| compound | system | functional | remark | reaction barrier measured from the free molecule and the empty glass [eV] | activation energy relative to the molecule's lowest-energy state next to the bond [eV] |
|---|---|---|---|---|---|
| organosilicate glass (SiCOH) with CH2 as a quarter of its bridges (modelled as Si32C16O48H32) | reaction Si-O + HF → Si-F + H-O of one molecule with one Si-O bond, at one 1.62 Å bond picked for a low product, with the attacked Si bonded to 4 O, and the leaving O to 2 Si at an angle of 162° to the bond | rev-vdW-DF2 on r2SCAN+rVV10 geometries | barely checked against measurements; the glass is a bond-switching model; probably about 0.2 eV too low, to judge by coupled cluster on molecules | 0.57 | 0.88 |